Calculated properties

Crystal & Case & Theory & Remark & Thermochemical onset at 0 K [eV] \\
\hline
gas-phase dissociative ionization e⁻ + Ge(iPr)Cl3 → Ge(iPr)Cl2 + Cl⁺ + 2 e⁻ & - & r²SCAN-D4//ωB97X-D3(BJ) & not checked against measurements & 16.96 \\
the gas-phase dissociative ionization e⁻ + GaH2(OH) → GaH2⁺ + OH + 2 e⁻ & - & r²SCAN-D4//ωB97X-D3(BJ) & not checked against measurements & 11.63 \\
gas-phase dissociative ionization e⁻ + BCl2(NHtBu) → BCl(NHtBu)⁺ + Cl + 2 e⁻ & - & B2GP-PLYP-D3(BJ)//ωB97X-D3(BJ) & not checked against measurements & 11.25 \\
the gas-phase dissociative ionization e⁻ + GaOCl → GaO + Cl⁺ + 2 e⁻ & - & ωB97M-V//ωB97X-D3(BJ) & not checked against measurements & 16.60 \\
the gas-phase dissociative electron attachment e⁻ + MgH(vinyl) → Mg(vinyl) + H⁻ & - & B2GP-PLYP-D3(BJ)//ωB97X-D3(BJ) & not checked against measurements & 2.35 \\
gas-phase dissociative electron attachment e⁻ + AlHMe2 → AlHMe⁻ + CH3 & - & B2GP-PLYP-D3(BJ)//ωB97X-D3(BJ) & not checked against measurements & 2.64 \\
gas-phase dissociative electron attachment e⁻ + WCl5(NCMe) → WCl5⁻ + MeCN & NCMe: acetonitrile & r²SCAN-D4//ωB97X-D3(BJ) & not checked against measurements & -2.27 \\
Sn⁺ + CF3⁻ ion-pair channel in electron collisions with gas-phase Sn(CF3) & - & ωB97M-V//ωB97X-D3(BJ) & not checked against measurements & 7.57 \\
the gas-phase dissociative electron attachment e⁻ + RuCl3 → RuCl2⁻ + Cl & - & ωB97M-V//ωB97X-D3(BJ) & not checked against measurements & -0.45 \\
H-atom loss on electron ionization of gaseous SiH3Cl (products: SiH2Cl⁺ + H + 2 e⁻) & - & CCSD(T)//ωB97X-D3(BJ) & not checked against measurements & 11.76 \\
the gas-phase dissociative electron attachment e⁻ + PS → P⁻ + S & - & B2GP-PLYP-D3(BJ)//ωB97X-D3(BJ) & not checked against measurements & 3.72 \\
neutral loss of SiH3 on electron ionization of gaseous Rh(SiH3)(CO)2 (products: Rh(CO)2⁺ + SiH3 + 2 e⁻) & - & r²SCAN-D4//ωB97X-D3(BJ) & not checked against measurements; a ground state's spin is unsure & 10.78 \\